crystal; symmetry; functional; remark; maximum magnetic moment on an individual atom [μ_B]; magnetisation μ0M [T]; energy of the lowest non-ferromagnetic order relative to the ferromagnetic state [meV per magnetic atom]
Cs2CuMnF6; I4/mmm, No. 139; r2SCAN+U; the magnetic order is undecided; 4.05; 0.28; 0.0